DFT results

According to r²SCAN, Ca_La in orthorhombic Mg10LaPd2 (space group Fmmm, no. 69) (on 1 of 4 sublattice sites) has a substitution energy E_sub of 0.45 eV.
At the PBEsol level, Li_V in shcherbinaite (V2O5) (on 1 of 8 sublattice sites) shows a substitution energy E_sub of 6.11 eV.
According to r²SCAN+D3(BJ), Si_O in rhombohedral BaTiO3 (space group R3m, no. 160) (on 1 of 21 sublattice sites) (remark: doubtful: it includes the strain energy of another functional's geometry) has a substitution energy E_sub of 10.36 eV.
According to r²SCAN-L, Ni substituting for Cu in SrCuGe (space group P4/nmm) (1 in 8) (remark: doubtful: it includes the strain energy of another functional's geometry) has a substitution energy E_sub of -0.10 eV.
At the PBEsol level, Au_Ni in monoclinic Zr2Ti3Ni2 (space group C2/m, no. 12) (on 1 of 8 sublattice sites) shows a substitution energy E_sub of 0.00 eV.
According to SevenNet-0 (machine-learned potential), B_C (4-fold site) in orthorhombic GeSi3C3Sn (space group Amm2, no. 38) (on 1 of 12 sublattice sites) has a substitution energy E_sub of 0.31 eV.
According to HSE06, Bi_Te in monoclinic SnTe2 (space group C2/m, no. 12) (on 1 of 16 sublattice sites) (remark: doubtful: it includes the strain energy of another functional's geometry) has a substitution energy E_sub of 0.16 eV.
At the r²SCAN level, Cd substituting for Au in Sr2AuGa4Ge3 (space group P-4m2) (1 in 4) shows a substitution energy E_sub of 0.82 eV.
At the r²SCAN+D3(BJ)+SOC level, P_Se (site 1 of 4) in monoclinic TiSn2S2Se4 (space group Cm, no. 8) (on 1 of 12 sublattice sites) (remark: doubtful: it includes the strain energy of another functional's geometry) shows a substitution energy E_sub of 1.94 eV.
According to PBEsol, Si substituting for Ga (site 2 of 4) in InGa4AlP6 (space group Pmm2) (1 in 8) has a substitution energy E_sub of 1.24 eV.
At the r²SCAN level, Sn substituting for Al in Ni5Al (space group Cmmm) (1 in 6) (remark: doubtful: it includes the strain energy of another functional's geometry) shows a substitution energy E_sub of 1.49 eV.
At the LAK level, Co substituting for Ge in alpha-PbO2-type GeO2 (space group Pbcn) (1 in 8) (remark: doubtful: it includes the strain energy of another functional's geometry) shows a substitution energy E_sub of 2.78 eV.
According to r²SCAN+rVV10, Fe_Cu in stannite Cu2CdSnS4 (space group I-42m, no. 121) (on 1 of 8 sublattice sites) has a substitution energy E_sub of 0.53 eV.
At the optB88-vdW level, Li_Ga (12-fold site) in tetragonal ZrIrGa5 (space group P4/mmm, no. 123) (on 1 of 20 sublattice sites) (remark: doubtful: it includes the strain energy of another functional's geometry) shows a substitution energy E_sub of -0.56 eV.
According to HSE06, Pb_Sn in trigonal Pd2AuSnSb (space group P3m1, no. 156) (on 1 of 6 sublattice sites) has a substitution energy E_sub of 0.53 eV.
According to r²SCAN+D3(BJ)-ATM, Cd_Al (site 2 of 3) in triclinic InGaAl3P5 (space group P1, no. 1) (on 1 of 12 sublattice sites) (remark: doubtful: it includes the strain energy of another functional's geometry) has a substitution energy E_sub of 2.05 eV.
At the PET-OMAD-S (machine-learned potential) level, W_Nb (site 4 of 4) in monoclinic Ta2Nb4C3 (space group Cm, no. 8) (on 1 of 12 sublattice sites) shows a substitution energy E_sub of 0.59 eV.
According to r²SCAN, Si_Ga (site 5 of 6) in monoclinic Ga6NP3As2 (space group Pm, no. 6) (on 1 of 12 sublattice sites) has a substitution energy E_sub of 0.62 eV.
At the TM level, Pt substituting for Co in CoSn2 (space group I4/mcm) (1 in 8) (remark: doubtful: it includes the strain energy of another functional's geometry) shows a substitution energy E_sub of -0.57 eV.
At the r²SCAN level, Re_Mn in cubic Mn3Co8Si5 (space group Pm-3m, no. 221) (on 1 of 6 sublattice sites) shows a substitution energy E_sub of 1.82 eV.
At the HSE06 level, I substituting for Se in chalcopyrite CuBSe2 (space group I-42d) (1 in 16) shows a substitution energy E_sub of 2.56 eV.
According to SevenNet-0 (machine-learned potential), Cr_V in tetragonal VPt9Pd2 (space group P4/mmm, no. 123) (on 1 of 4 sublattice sites) has a substitution energy E_sub of 0.72 eV.
According to PBEsol, Pt_Co in cubic ThCoSb (space group F-43m, no. 216) (on 1 of 8 sublattice sites) has a substitution energy E_sub of -0.70 eV.
At the rVV10 level, Sn_Ge (site 1 of 2) in tetragonal Si4CGe3 (space group P-4m2, no. 115) (on 1 of 12 sublattice sites) (remark: doubtful: it includes the strain energy of another functional's geometry) shows a substitution energy E_sub of 0.96 eV.
According to HSE06, Zr_V in orthorhombic TaV2Ge6 (space group C222, no. 21) (on 1 of 8 sublattice sites) has a substitution energy E_sub of -0.97 eV.
At the r²SCAN+D3(BJ) level, Br_S (5-fold site) in triclinic Sc3S4 (space group P-1, no. 2) (on 1 of 16 sublattice sites) (remark: doubtful: it includes the strain energy of another functional's geometry) shows a substitution energy E_sub of 1.40 eV.
According to PBEsol, B_Si in gittinsite (CaZrSi2O7) (on 1 of 6 sublattice sites) (remark: doubtful: two programs disagree under PBEsol) has a substitution energy E_sub of 4.03 eV.
At the r²SCAN level, Bi_Si in hexagonal YSi2 (on 1 of 16 sublattice sites) (remark: doubtful) shows a substitution energy E_sub of 1.90 eV.
According to PET-MAD-S 1.6 (machine-learned potential), As_Sb (5-fold site) in orthorhombic La2Pd4AgSb3 (space group C222, no. 21) (on 1 of 9 sublattice sites) has a substitution energy E_sub of -0.20 eV.
According to MACE-MPA-0 (machine-learned potential), Nb_Ti (site 2 of 2) in orthorhombic Ta5Ti3C8 (space group C222, no. 21) (on 1 of 6 sublattice sites) has a substitution energy E_sub of 0.92 eV.
According to PBEsol, Ni_Cu in trigonal Pt7Cu2 (space group P-31m, no. 162) (on 1 of 6 sublattice sites) has a substitution energy E_sub of 0.28 eV.
At the PET-OMat-S (machine-learned potential) level, Pd_Ru in fcc Ru (on 1 of 27 sublattice sites) shows a substitution energy E_sub of 0.22 eV.